Computed values

Crystal & Theory & Remark & Result \\
\hline
cyclic CH2CH2CH2CH2CH2 adsorbed on the Cu(111) surface & rev-vdW-DF2 & - & ΔZPE of adsorption -0.03 eV; adsorbate net charge from Bader charge analysis -0.04 e; adsorption-induced work function shift Δφ for a surface area of 0.9 nm² per adsorbate -0.44 eV; maximum harmonic vibrational wavenumber of the adsorbate 2992 1/cm \\
adsorbed TiBr4 on Si-terminated C54-TiSi2(111) & rev-vdW-DF2 & some starts fell apart, so it may be short-lived & ΔZPE of adsorption 0 eV; adsorbate net charge from Bader charge analysis -0.55 e; adsorption-induced work function shift Δφ for a surface area of 1.36 nm² per adsorbate 0.52 eV; maximum harmonic vibrational wavenumber of the adsorbate 298 1/cm \\
cyclo-CH2CH2CH2CHCH adsorbed on the Co/Si-terminated CoSi2(110) surface & rev-vdW-DF2 & - & ΔZPE of adsorption 0.04 eV; adsorbate net charge from Bader charge analysis -1.16 e; adsorption-induced work function shift Δφ for a surface area of 1.21 nm² per adsorbate -0.46 eV; maximum harmonic vibrational wavenumber of the adsorbate 2991 1/cm \\
adsorbed MoO2Cl on Mo(111) & rev-vdW-DF2 & - & ΔZPE of adsorption 0.03 eV; adsorbate net charge from Bader charge analysis -1.85 e; adsorption-induced work function shift Δφ for a surface area of 1.2 nm² per adsorbate 0.34 eV; maximum harmonic vibrational wavenumber of the adsorbate 545 1/cm \\
Al(N(CH3)2)2Cp adsorbed on Al-terminated RuAl(100) & rev-vdW-DF2 & - & ΔZPE of adsorption -0.01 eV; adsorbate net charge from Bader charge analysis -1.90 e; adsorption-induced work function shift Δφ for a surface area of 1.61 nm² per adsorbate -0.43 eV; maximum harmonic vibrational wavenumber of the adsorbate 3082 1/cm \\
SiCl3I adsorbed on the Si-terminated (10-11) surface of hexagonal MoSi2 & rev-vdW-DF2 & - & ΔZPE of adsorption 0.02 eV; adsorbate net charge from Bader charge analysis -0.01 e; adsorption-induced work function shift Δφ for a surface area of 1.07 nm² per adsorbate -0.18 eV; maximum harmonic vibrational wavenumber of the adsorbate 581 1/cm \\
cyclic CH2CH2CH2CH2CHCH adsorbed on the Ir(111) surface & rev-vdW-DF2 & - & ΔZPE of adsorption -0.06 eV; adsorbate net charge from Bader charge analysis -0.09 e; adsorption-induced work function shift Δφ for a surface area of 1.03 nm² per adsorbate -1.01 eV; maximum harmonic vibrational wavenumber of the adsorbate 2971 1/cm \\
adsorbed RuO4 on Ru(0001) & rev-vdW-DF2 & some starts fell apart, so it may be short-lived & ΔZPE of adsorption -0.04 eV; adsorbate net charge from Bader charge analysis -2.16 e; adsorption-induced work function shift Δφ for a surface area of 1.02 nm² per adsorbate 0.13 eV; maximum harmonic vibrational wavenumber of the adsorbate 652 1/cm \\
CH3NH2 adsorbed on Si-terminated ZrSi2(021) (axes c < a < b) & rev-vdW-DF2 & - & ΔZPE of adsorption 0.08 eV; adsorbate net charge from Bader charge analysis 0.00 e; adsorption-induced work function shift Δφ for a surface area of 0.92 nm² per adsorbate -0.87 eV; maximum harmonic vibrational wavenumber of the adsorbate 3385 1/cm \\
CO adsorbed at the Ni-terminated (100) face of δ-Ni2Si, with axes b < a < c & rev-vdW-DF2 & - & ΔZPE of adsorption 0.07 eV; adsorbate net charge from Bader charge analysis -0.18 e; adsorption-induced work function shift Δφ for a surface area of 1.05 nm² per adsorbate 0.18 eV; maximum harmonic vibrational wavenumber of the adsorbate 2022 1/cm \\
SiHF3 adsorbed on CsCl-type RuSi(110) with Ru/Si termination & rev-vdW-DF2 & a pose with a barely broken bond is lower; some starts fell apart, so it may be short-lived & ΔZPE of adsorption 0.02 eV; adsorbate net charge from Bader charge analysis -0.05 e; adsorption-induced work function shift Δφ for a surface area of 0.97 nm² per adsorbate 0.06 eV; maximum harmonic vibrational wavenumber of the adsorbate 2289 1/cm \\
CH3 on Si-terminated RhSi(011) in the MnP structure, indexed with b < a < c & rev-vdW-DF2 & - & ΔZPE of adsorption 0.16 eV; adsorbate net charge from Bader charge analysis -0.64 e; adsorption-induced work function shift Δφ for a surface area of 1.58 nm² per adsorbate -0.06 eV; maximum harmonic vibrational wavenumber of the adsorbate 3019 1/cm \\